Computed values

We ran DFT-r2SCAN on the (010) surface of Ag<sub>3</sub>CuSn<sub>2</sub> (Immm) (4.2 Å slab) (remark: doubtful) and found that its DOS within ~0.2 eV of E<sub>F</sub> is 0.322 states/eV per atom.
We ran DFT-r2SCAN on Sb substituting for Te in K2Te (Fm-3m) (1 in 8) and found that its lattice parameter a is 8.211 Å, its average distance from the dopant site to its 8 nearest neighbors is 3.597 Å and its relative change in volume per atom is 0.919 %.
When the (010) surface of Na<sub>3</sub>Ag<sub>2</sub>Cl<sub>5</sub> (Immm) (5.5 Å slab) is calculated with DFT-r2SCAN, the ionization potential is 5.68 eV.
We ran DFT-PBE on Ta4C3 (R3m) and found that its DOS within ~0.4 eV of E<sub>F</sub> is 0.305 states/eV per atom.
When a neutral O vacancy (site 3 of 5) in K<sub>2</sub>TaNbO<sub>6</sub> (Pm) (30 atoms per supercell) is calculated with DFT-PBE (remark: doubtful), the net spin magnetic moment per cell is 0.417 Bohr magnetons and the largest atomic spin magnetic moment is 0.152 Bohr magnetons.
When the (11-20) surface of wurtzite HgSe (4.3 Å slab) is calculated with DFT (LDA), the ionization potential is 5.56 eV. Measurements on HgSe (F-43m) find an ionisation energy of 5.8 eV (photoelectric threshold).
We ran DFT-PBE on HfTiZr2O8 (P-1) and found that its average distance from Ti to its 6 nearest neighbors is 1.999 Å.
We ran DFT-PBEsol on the (0001) surface of CrSn<sub>2</sub> (P6<sub>4</sub>22) (9.9 Å slab) and found that its nearest-neighbor distance averaged over all atoms is 2.800 Å, its geometric slab thickness excluding atomic radii is 7.699 Å and its closest atom–atom distance is 2.738 Å.
We ran vdW-DF on a neutral Cu vacancy (12-fold site) in Cu<sub>2</sub>Cd<sub>5</sub> (P6<sub>3</sub>/mmc) (28 atoms per supercell) and found that its DOS within ~0.4 eV of E<sub>F</sub> is 0.276 states/eV per atom.
When Al5Ga3PAs7 (Cm) is calculated with GFN1-xTB (tight binding), the G<sub>Hill</sub> is 29.93 GPa, the Young's modulus (Voigt–Reuss–Hill average) is 77.62 GPa, the highest Γ-point phonon frequency of the simulation cell is 395.8 cm^-1, the ΔE<sub>mix</sub> vs. Cm Ga<sub>8</sub>PAs<sub>7</sub> and Cm Al<sub>8</sub>PAs<sub>7</sub> is -28.71 meV per atom, the ν<sub>VRH</sub> is 0.297 and the Vickers hardness (empirical model) is 4.519 GPa.
We ran DFT (LDA) on an isolated sheet of 2H-PbI<sub>2</sub> (1L) and found that its conduction band minimum below the vacuum level is 3.88 eV.
When the (010) surface of Ta<sub>2</sub>VC<sub>3</sub> (C2/c) (9.3 Å slab) is calculated with r²SCAN+rVV10, the work function is 4.25 eV.
When an isolated sheet of InTeI (P2<sub>1</sub>/c) (1L) is calculated with r²SCAN+D3(BJ), the CBM effective mass is 0.74 m₀.
When Li4H3O3Br (P21/m) is calculated with r²SCAN+D3(BJ) (remark: doubtful: it includes the strain energy of another functional's geometry), the formation energy from the elements is -1.70 eV per atom.
When the (001) surface of ordered Hf<sub>0.5</sub>Ti<sub>0.5</sub>O<sub>2</sub> (C2/m) (12.9 Å slab) is calculated with DFT-r2SCAN (remark: doubtful: it includes the strain energy of another functional's geometry), the specific surface energy is 0.67 J m-2.
When a neutral Zr vacancy in ZrMoTe<sub>4</sub> (P2<sub>1</sub>/m) (24 atoms per supercell) is calculated with rVV10, the DOS within ~0.4 eV of E<sub>F</sub> is 0.573 states/eV per atom.
We ran DFT-PBE on a neutral S vacancy in rock-salt MgS (32 atoms per supercell) and found that its average outward displacement of the defect's nearest neighbors is -0.070 Å and its maximum host-atom displacement is 0.070 Å.
When a neutral Ir vacancy in Ta<sub>2</sub>NbIr (Fm-3m) (32 atoms per supercell) is calculated with DFT-PBEsol, the DOS within ~0.4 eV of E<sub>F</sub> is 0.535 states/eV per atom.
When a neutral Se vacancy in a sheet of TaSn<sub>2</sub>S<sub>5</sub>Se (36 atoms per supercell) is calculated with DFT-r2SCAN, the work function is 5.65 eV.
When a neutral In vacancy in wurtzite InN (P6<sub>3</sub>mc) (36 atoms per supercell) is calculated with DFT (LDA), the average outward displacement of the defect's nearest neighbors is 0.219 Å and the maximum host-atom displacement is 0.299 Å.
When the (100) surface of ZrO2 (P42/nmc) (12.7 Å film) is calculated with DFT-HSE06, the ionization potential is 6.57 eV.
We ran DFT (LDA) on the (001) surface of Ni<sub>3</sub>Bi<sub>4</sub> (C2/m) (11.1 Å slab) and found that its DOS within ~0.2 eV of E<sub>F</sub> is 0.591 states/eV per atom.
When the (11-20) surface of SnSeTe (P3m1) (10.3 Å slab) is calculated with PET-OMAD-S (machine-learned potential), the specific surface energy is 0.36 J m-2.
When TiMoGe2Si2 (C2) is calculated with PET-OMAD-S (machine-learned potential) (remark: without LO-TO splitting), the highest optical phonon frequency at Γ is 386 cm^-1.